{"compound": "tetragonal Cu3In3SiSe8", "space_group": "No. 81", "method": "r2SCAN+rVV10", "electron DOS effective mass [m₀]": 0.12, "conduction band effective density of states N_c at 300 K [per cm³]": 1e+18, "splitting between the lowest and second-lowest conduction bands [eV]": 1.08, "hole effective mass [m₀]": 0.85, "density of states effective mass of holes [m₀]": 1.6, "300 K effective density of valence-band states N_V [per cm³]": 5.1e+19}
{"compound": "BaSb2B2O7", "space_group": "R32", "method": "r2SCAN", "electron DOS effective mass [m₀]": 3.0, "conduction band effective density of states N_c at 300 K [per cm³]": 1.3e+20, "splitting between the lowest and second-lowest conduction bands [eV]": 2.61, "hole effective mass [m₀]": 1.3, "density of states effective mass of holes [m₀]": 1.3, "300 K effective density of valence-band states N_V [per cm³]": 3.5e+19}
{"compound": "PtGa8O8", "space_group": "Fm-3m", "method": "r2SCAN", "electron DOS effective mass [m₀]": 0.22, "conduction band effective density of states N_c at 300 K [per cm³]": 2.6e+18, "splitting between the lowest and second-lowest conduction bands [eV]": 2.43, "hole effective mass [m₀]": 3.6, "density of states effective mass of holes [m₀]": 12, "300 K effective density of valence-band states N_V [per cm³]": 1e+21}
{"compound": "monoclinic VHP2O7", "space_group": "No. 4", "method": "r2SCAN+U", "electron DOS effective mass [m₀]": 10, "conduction band effective density of states N_c at 300 K [per cm³]": 8.2e+20, "energy distance to the next-lowest conduction band with the same spin orientation [eV]": 0.00, "E_CBM(opposite spin) − E_CBM [eV]": 1.27, "hole effective mass [m₀]": 6.3, "density of states effective mass of holes [m₀]": 4.6}
{"compound": "trigonal Hf2TeSe3", "space_group": "No. 164", "method": "r2SCAN+rVV10", "electron DOS effective mass [m₀]": 0.34, "conduction band effective density of states N_c at 300 K [per cm³]": 5e+18, "splitting between the lowest and second-lowest conduction bands [eV]": 0.21, "hole effective mass [m₀]": 0.27, "density of states effective mass of holes [m₀]": 0.80, "300 K effective density of valence-band states N_V [per cm³]": 1.8e+19}
{"compound": "cubic K2TlRhF6", "space_group": "No. 225", "method": "r2SCAN", "electron DOS effective mass [m₀]": 11, "conduction band effective density of states N_c at 300 K [per cm³]": 9e+20, "splitting between the lowest and second-lowest conduction bands [eV]": 0.00, "hole effective mass [m₀]": 22, "density of states effective mass of holes [m₀]": 36, "300 K effective density of valence-band states N_V [per cm³]": 5.4e+21}
{"compound": "RbNiSbF6", "space_group": "P3", "method": "r2SCAN+U", "electron DOS effective mass [m₀]": 7.4, "conduction band effective density of states N_c at 300 K [per cm³]": 5e+20, "energy distance to the next-lowest conduction band with the same spin orientation [eV]": 0.10, "E_CBM(opposite spin) − E_CBM [eV]": 0.63, "hole effective mass [m₀]": 6.1, "density of states effective mass of holes [m₀]": 8.2}
{"compound": "monoclinic Ba2LaWO6", "space_group": "No. 12", "method": "r2SCAN+U", "electron DOS effective mass [m₀]": 1.8, "conduction band effective density of states N_c at 300 K [per cm³]": 6.1e+19, "energy distance to the next-lowest conduction band with the same spin orientation [eV]": 0.16, "hole effective mass [m₀]": 4.8, "density of states effective mass of holes [m₀]": 6.2, "300 K effective density of valence-band states N_V [per cm³]": 3.8e+20}
{"compound": "Rb3LiCd2H8", "space_group": "P-3m1", "method": "r2SCAN", "electron DOS effective mass [m₀]": 0.87, "conduction band effective density of states N_c at 300 K [per cm³]": 2e+19, "splitting between the lowest and second-lowest conduction bands [eV]": 0.90, "hole effective mass [m₀]": 1.7, "density of states effective mass of holes [m₀]": 4.8, "300 K effective density of valence-band states N_V [per cm³]": 2.6e+20}
{"compound": "tetragonal CuBO2", "space_group": "No. 122", "method": "r2SCAN", "electron DOS effective mass [m₀]": 0.54, "conduction band effective density of states N_c at 300 K [per cm³]": 9.8e+18, "splitting between the lowest and second-lowest conduction bands [eV]": 3.24, "hole effective mass [m₀]": 9.3, "density of states effective mass of holes [m₀]": 22, "300 K effective density of valence-band states N_V [per cm³]": 2.6e+21}
{"compound": "monoclinic Li3PaSn2Te6", "space_group": "No. 12", "method": "r2SCAN+rVV10", "electron DOS effective mass [m₀]": 18, "conduction band effective density of states N_c at 300 K [per cm³]": 1.8e+21, "splitting between the lowest and second-lowest conduction bands [eV]": 0.04, "hole effective mass [m₀]": 0.44, "density of states effective mass of holes [m₀]": 0.83, "300 K effective density of valence-band states N_V [per cm³]": 1.9e+19}
{"compound": "rhombohedral SrFeTi(PO4)3", "space_group": "No. 161", "method": "r2SCAN+U", "electron DOS effective mass [m₀]": 31, "conduction band effective density of states N_c at 300 K [per cm³]": 4.4e+21, "energy distance to the next-lowest conduction band with the same spin orientation [eV]": 0.03, "hole effective mass [m₀]": 2.5, "density of states effective mass of holes [m₀]": 2.7, "300 K effective density of valence-band states N_V [per cm³]": 1.1e+20}
{"compound": "rhombohedral K2SrNb6Cl18", "space_group": "No. 148", "method": "r2SCAN", "electron DOS effective mass [m₀]": 17, "conduction band effective density of states N_c at 300 K [per cm³]": 1.8e+21, "splitting between the lowest and second-lowest conduction bands [eV]": 0.00, "hole effective mass [m₀]": 14, "density of states effective mass of holes [m₀]": 6.2, "300 K effective density of valence-band states N_V [per cm³]": 3.9e+20}
{"compound": "Na3TbY2Te6", "space_group": "C2/m", "method": "r2SCAN+rVV10", "electron DOS effective mass [m₀]": 1.3, "conduction band effective density of states N_c at 300 K [per cm³]": 3.6e+19, "splitting between the lowest and second-lowest conduction bands [eV]": 0.32, "hole effective mass [m₀]": 0.53, "density of states effective mass of holes [m₀]": 1.1, "300 K effective density of valence-band states N_V [per cm³]": 2.7e+19}
{"compound": "orthorhombic BaCaMgSe3", "space_group": "No. 63", "method": "r2SCAN+rVV10", "electron DOS effective mass [m₀]": 0.50, "conduction band effective density of states N_c at 300 K [per cm³]": 8.8e+18, "splitting between the lowest and second-lowest conduction bands [eV]": 0.54, "hole effective mass [m₀]": 0.96, "density of states effective mass of holes [m₀]": 1.3, "300 K effective density of valence-band states N_V [per cm³]": 3.9e+19}
{"compound": "triclinic RaPuO4(OH)·H2O", "space_group": "No. 2", "method": "r2SCAN", "electron DOS effective mass [m₀]": 10, "conduction band effective density of states N_c at 300 K [per cm³]": 8.4e+20, "energy distance to the next-lowest conduction band with the same spin orientation [eV]": 0.01, "E_CBM(opposite spin) − E_CBM [eV]": 0.03, "density of states effective mass of holes [m₀]": 26, "300 K effective density of valence-band states N_V [per cm³]": 3.4e+21}
{"compound": "C24H24I2S2Si2", "space_group": "P-1", "method": "r2SCAN+rVV10", "electron DOS effective mass [m₀]": 5.1, "conduction band effective density of states N_c at 300 K [per cm³]": 2.9e+20, "splitting between the lowest and second-lowest conduction bands [eV]": 1.20, "hole effective mass [m₀]": 3.3, "density of states effective mass of holes [m₀]": 3.8, "300 K effective density of valence-band states N_V [per cm³]": 1.8e+20}
{"compound": "triclinic Na2AgCaF6", "space_group": "No. 1", "method": "r2SCAN", "electron DOS effective mass [m₀]": 11, "conduction band effective density of states N_c at 300 K [per cm³]": 9.4e+20, "energy distance to the next-lowest conduction band with the same spin orientation [eV]": 3.88, "E_CBM(opposite spin) − E_CBM [eV]": 3.83, "hole effective mass [m₀]": 14, "density of states effective mass of holes [m₀]": 13}
{"compound": "Ag2CrO4", "space_group": "Fddd", "method": "r2SCAN", "electron DOS effective mass [m₀]": 1.3, "conduction band effective density of states N_c at 300 K [per cm³]": 3.7e+19, "splitting between the lowest and second-lowest conduction bands [eV]": 0.65, "hole effective mass [m₀]": 1.7, "density of states effective mass of holes [m₀]": 1.9, "300 K effective density of valence-band states N_V [per cm³]": 6.4e+19}
{"compound": "Ba4Fe3MoO12", "space_group": "P4/mmm", "method": "r2SCAN+U", "electron DOS effective mass [m₀]": 0.91, "conduction band effective density of states N_c at 300 K [per cm³]": 2.2e+19, "energy distance to the next-lowest conduction band with the same spin orientation [eV]": 1.53, "E_CBM(opposite spin) − E_CBM [eV]": 1.04, "hole effective mass [m₀]": 0.87, "density of states effective mass of holes [m₀]": 1.5}
{"compound": "monoclinic Pb6SeS5", "space_group": "No. 12", "method": "r2SCAN+rVV10", "electron DOS effective mass [m₀]": 0.42, "conduction band effective density of states N_c at 300 K [per cm³]": 6.9e+18, "splitting between the lowest and second-lowest conduction bands [eV]": 1.01, "hole effective mass [m₀]": 0.16, "density of states effective mass of holes [m₀]": 0.36, "300 K effective density of valence-band states N_V [per cm³]": 5.5e+18}
{"compound": "orthorhombic CsNaPbO3", "space_group": "No. 63", "method": "r2SCAN", "electron DOS effective mass [m₀]": 0.41, "conduction band effective density of states N_c at 300 K [per cm³]": 6.7e+18, "splitting between the lowest and second-lowest conduction bands [eV]": 1.87, "hole effective mass [m₀]": 2.1, "density of states effective mass of holes [m₀]": 9.2, "300 K effective density of valence-band states N_V [per cm³]": 7e+20}
{"compound": "Sr3BCNCl2", "space_group": "Pnma", "method": "r2SCAN", "electron DOS effective mass [m₀]": 0.71, "conduction band effective density of states N_c at 300 K [per cm³]": 1.5e+19, "splitting between the lowest and second-lowest conduction bands [eV]": 0.04, "hole effective mass [m₀]": 4.2, "density of states effective mass of holes [m₀]": 5.3, "300 K effective density of valence-band states N_V [per cm³]": 3.1e+20}
{"compound": "monoclinic RbK3Au2As2", "space_group": "No. 6", "method": "r2SCAN+rVV10", "electron DOS effective mass [m₀]": 0.42, "conduction band effective density of states N_c at 300 K [per cm³]": 6.9e+18, "splitting between the lowest and second-lowest conduction bands [eV]": 0.54, "hole effective mass [m₀]": 2.7, "density of states effective mass of holes [m₀]": 3.8, "300 K effective density of valence-band states N_V [per cm³]": 1.9e+20}